Simulation summary

r²SCAN+rVV10 run on a single Hf adatom on monolayer 1T-SnS2 finished: shortest distance to an S atom at the transition state of the lowest-barrier hop = 2.36 Å, height h at the TS of the most favorable hop, above the top atom of the clean surface = 0.32 Å, q_Bader at the saddle point of the easiest hop = 1.97 e, Hirshfeld spin moment (absolute value) of the diffusing adatom at the top of the lowest hopping barrier = 0.00 μ_B
r²SCAN+rVV10 run on single Ag adatom on monolayer MoS₂ under 1.5% of biaxial tension finished: shortest adatom–S bond length at the global-minimum site = 2.70 Å, height above the topmost atom of the clean surface at the most stable adsorption site = 1.99 Å, Bader charge q in the most favorable site = 0.30 e, abs(ms) of the adatom from Hirshfeld partitioning, lowest-energy adsorption site = 0.39 μ_B